Computed values

| Compound | Symmetry | Case | Functional | Remark | Formation energy [eV] |
|---|---|---|---|---|---|
| SrInP | P3m1, No. 156 | neutral Sr vacancy, 27-atom cell, from the pure elements | HSE06 | doubtful: it includes the strain energy of another functional's geometry | 3.73 |
| Mg2RhAl4Ge2 | C2/m, No. 12 | neutral Rh-on-Ge antisite defect, 36-atom cell, from the pure elements | mBEEF | doubtful: it includes the strain energy of another functional's geometry | -1.97 |
| ScZrSi | P4/nmm, No. 129 | neutral Zr-on-Sc antisite defect, 24-atom cell, from the pure elements | r2SCAN | - | 0.11 |
| Y2ScN3 | Cmc2_1, No. 36 | neutral Y vacancy, 36-atom cell, from the pure elements | mBEEF | doubtful: it includes the strain energy of another functional's geometry | 9.38 |
| Hf2GeSiO8 | Cmmm, No. 65 | neutral O interstitial, 24-atom cell, from the pure elements | HSE06 | doubtful: it includes the strain energy of another functional's geometry | 1.32 |
| Pd12Ag3Cu | P4/mmm, No. 123 | neutral Ag vacancy (site 1 of 2), 32-atom cell, from the pure elements | N12 | doubtful: it includes the strain energy of another functional's geometry | 1.84 |
| Ag6ZnSn2 | Immm, No. 71 | neutral Zn-on-Ag antisite defect (11-fold site), 27-atom cell, from the pure elements | PBEsol | - | 0.01 |
| HfTi9Ge6 | P312, No. 149 | neutral Ti vacancy (site 4 of 4), 32-atom cell, from the pure elements | SevenNet-l3i5 (machine-learned potential) | - | 2.20 |
| W2RuCuAl4 | Pmm2, No. 25 | neutral Cu-on-W antisite defect (14-fold site), 32-atom cell, from the pure elements | HSE06 | doubtful: it includes the strain energy of another functional's geometry | -0.46 |
| Si2GeSn | P-3m1, No. 164 | neutral Si vacancy (next to 1 Ge and 3 Sn), 32-atom cell, from the pure elements | TPSS | doubtful: it includes the strain energy of another functional's geometry | 0.99 |
| MgAl2Se4 | I-4, No. 82 | neutral Mg vacancy, 35-atom cell, from the pure elements | PBEsol+D3(BJ) | doubtful: it includes the strain energy of another functional's geometry | 4.94 |
| FeCoPt2 | I4/mmm, No. 139 | neutral Co-on-Fe antisite defect, 32-atom cell, from the pure elements | r2SCAN | - | 0.59 |
| TiSnS4 | P-3m1, No. 164 | neutral S vacancy (site 4 of 4), 36-atom cell, from the pure elements | r2SCAN | doubtful: it includes the strain energy of another functional's geometry | 1.70 |
| CoPd9Cu2 | P4/mmm, No. 123 | neutral Pd-on-Cu antisite defect, 48-atom cell, from the pure elements | N12 | not the ground state; doubtful: it includes the strain energy of another functional's geometry | 0.17 |
| In2AlP3 | Pm, No. 6 | neutral P vacancy (site 6 of 6), 24-atom cell, from the pure elements | MACE-MPA-0 (machine-learned potential) | - | 2.48 |
| K3ScCl6 | R-3, No. 148 | neutral Cl vacancy, 30-atom cell, from the pure elements | SevenNet-0 (machine-learned potential) | - | 2.35 |